Calculated properties

Crystal; Space group; Case; Functional; Remark; Result
C4NbTi7; R3m, rhombohedral; -; SevenNet-l3i5 (machine-learned potential); -; "Hill shear modulus 65.73 GPa; Hill Young's modulus EH 167.6 GPa; elastic stiffness c11 213.0 GPa; elastic stiffness c12 83.21 GPa; elastic stiffness c13 72.15 GPa; elastic stiffness c33 238.6 GPa"
Mg3S3TeZn; Amm2, orthorhombic; -; DFT-PBE; -; "hole effective mass (harmonic mean over directions) 0.357 m_e; Hill shear modulus 19.46 GPa; Hill Young's modulus EH 51.81 GPa; max. Γ phonon freq. (computed cell) 330.7 cm^-1; E_mix (ref. Zn4S3Te and Mg4S3Te, both Amm2) -30.24 meV per atom; ν_VRH 0.331"
beta-GaS; P63/mmc; sheet, 1 layer; r²SCAN+D3(BJ); -; "mean NN distance 2.327 Å; distance between the outermost atomic planes 4.582 Å; length of lattice vector a 3.578 Å"
Hf2ZrS4Se2; C2/m; sheet, 1 layer; PBE+D3(BJ); -; hole effective mass (harmonic mean over directions) 0.219 m_e
MgO3Si; R32, rhombohedral; point defect V_Mg⁰, calculated in a cell of 40 atoms; DFT-PBE; -; "average nearest-neighbor outward relaxation at the defect site 0.087 Å; largest host-atom relaxation distance 0.353 Å"
H4MnNa; Cmmm, orthorhombic; (010)-oriented surface, 6.8-Å-thick slab; DFT-PBE; -; "density of states within about 0.2 eV of the Fermi energy 0.204 states/eV per atom; degree of spin polarisation around EF -69.99 %; maximum site-projected spin moment 2.816 μB"
ordered Si1.5Ge0.5C; Imm2, orthorhombic; (100)-oriented surface, 6.4-Å-thick slab; DFT-r2SCAN; doubtful: it includes the strain energy of another functional's geometry; E_surf 1.5 J/m^2
GaAlO3; R32; neutral Al vacancy, 40-atom cell; r²SCAN+D3(BJ); -; "total spin moment ms of the cell 3 μB; maximum site-projected spin moment 0.530 μB"
ordered Hf0.5Zr0.5; P-6m2, hexagonal; point defect Nb_Zr, 1-in-18 doping, with -3% equibiaxial strain parallel to (0001); LAK; doubtful: it includes the strain energy of another functional's geometry; ΔE_sub 0.2 eV
AgCrP2Se6; C2, monoclinic; -; DFT-r2SCAN; -; magnetization M 0.3 μB/atom
PdPtSi2; P21/m, monoclinic; (010)-oriented surface, 7.1-Å-thick slab; vdW-DF-cx; -; density of states within about 0.2 eV of the Fermi energy 0.357 states/eV per atom
N2TiW; P-3m1, trigonal; (10-10)-oriented surface, 7.3-Å-thick slab; DFT-PBE; -; electron work function 4.3 eV
AgAs2CuMg2; P-4m2, tetragonal; -; SevenNet-0 (machine-learned potential); -; heat of formation -0.3 eV atom⁻¹
O5RuW; Amm2, orthorhombic; +0.75% biaxial strain in the (100) plane, indexed on the ordered cell; DFT-PBEsol; -; "length of lattice vector a 3.724 Å; b 3.933 Å; lattice parameter c 12.37 Å"
LaO9Y5; Cm, monoclinic; point defect Sr_Y (site 3 of 5), 10% Sr substitution; vdW-DF2; doubtful: a missing or small moment may come from starting with too little spin, or none; "total spin moment ms of the cell 0.000 μB; maximum site-projected spin moment 0.000 μB"
InGaS2; R3m; sheet, 3 layers; PBE+D3(BJ); doubtful; E_vac − E_VBM 6.3 eV